DFT results

1. Cu2HfSn in Fm-3m, (110) surface: r2SCAN adsorption energy of whole N2 in r2SCAN -0.84 eV
2. Ca2MgIrO6 in P21/c: r2SCAN energy of formation -2.3 eV/atom
3. In7AlBi8 in F-43m, no. 216: r2SCAN+rVV10 bulk modulus 39 GPa
4. Ba12SrAu7 in R-3: r2SCAN shear modulus 8 GPa, Young's modulus 21 GPa
5. cadmium indium selenide in I-42m, no. 121: r2SCAN net moment 0.0 μB/atom
6. Mg6SeS5 in C2/m, (131) surface: r2SCAN ionization energy 5.7 eV
7. Sr2La2O5 (110) in Cmce, no. 64: r2SCAN+rVV10 (remark: may be polar) surface energy 1.4 J/m2
8. SrZn(SO3)2 in P21/c, no. 14: r2SCAN energy of formation -1.9 eV/atom
9. Sr2Pt7Ga12 in P-6, no. 174, interstitial Cl atom: r2SCAN volume that one added Cl atom takes up 31.7 Å³, change of the cell's net moment with one Cl atom added 0.00 μB
10. Ag3Au5 in Cmmm, no. 65: r2SCAN+rVV10 bulk modulus 145 GPa
11. NaFe6Ge6 in P6/mmm: r2SCAN largest atomic moment 2.49 μB, magnetisation 0.00 T, size of the spin polarisation at Fermi level 0.00 %, lead of parallel spins over the best other order -36 meV per magnetic atom
12. NiOs in P4/mmm, (102) surface, no spin: r2SCAN work function 5.1 eV